{"formula": "ordered Hf₀.₂Zr₀.₈N", "sg": "I4/m", "case": "(001) surface plane, 9.1-Å-thick slab", "xc": "PBEsol", "surface energy [J/m2]": 1.71}
{"formula": "InKTe₂", "sg": "I4/mcm", "case": "zinc dopant on an indium site, 1 out of 8", "xc": "PBEsol", "substitution energy [eV]": 0.92}
{"formula": "ordered Cd₀.₅Hg₀.₅S₀.₅Te₀.₅", "sg": "P3m1", "case": "(112̄0) surface plane, 6.5-Å-thick slab", "xc": "RPBE", "electron affinity [eV]": 3.61}
{"formula": "ordered W₀.₆Mo₀.₄Si₂", "sg": "Fmmm", "case": "(001) surface plane, 11.3-Å-thick slab", "xc": "WC", "work function [eV]": 4.20}